strontium zirconium oxide (SrZrO3) in C222_1 was studied in DFT (r2SCAN), where its r2SCAN high-frequency relative permittivity equals 3.90.

PdRu2O4 in P1 was studied in DFT (r2SCAN), where its net magnetic moment μ equals 0.0 Bohr magnetons per atom.

Within r2SCAN+U, Pb2Cu2O7 in Fd-3m is found to have a V/N of 11 Å^3/atom.

PtWSe3 in Pm was studied in r2SCAN+rVV10, where its V/N equals 22 Å^3/atom.

ThFeCH in P4_2/mmc (j: 0.41, double counting: fixed, bands: r2scan, kelvin: 600) was studied in r2SCAN+DMFT at 600 K with J = 0.41 eV and a fixed double counting, where its magnetic-ion share of the DMFT DOS at the gap edge where that share is smaller (0 if gapless or if a wide band sets the gap) equals 0.00 %.

MgNi5As4 in P-1 was studied in r2SCAN+rVV10, where its density equals 7.33 g/cm3, its formation energy with respect to competing phases equals 65 meV/atom, its crystal binding energy relative to isolated atoms equals 4.18 eV per atom and its density of states at the Fermi level equals 0.48 per eV per atom.

Within r2SCAN+rVV10, MnSb2Se4 in R-3m is found to have a density of 5.79 g/cm3 and a crystal binding energy relative to isolated atoms of 3.29 eV per atom.

Within PET-MAD, harmonic, on a structure that the potential relaxed and DFT didn't, SrZn2AsP in Pnma is found to have a MLIP-predicted lowest ω_opt(Γ) (< 0 if imaginary) of 54 cm^-1, an ω_max(Γ) (MLIP, no LO-TO splitting) of 338 cm^-1, a lowest vibrational wavenumber among modes that double the unit cell (machine-learned force field, negative when imaginary) of 33 cm^-1, a most negative phonon frequency (MLIP, 0 if no imaginary modes) of 0 cm^-1, a maximum phonon frequency (machine-learning potential) of 340 cm^-1 and a first moment of the normalised phonon DOS from a machine-learned potential of 155 cm^-1.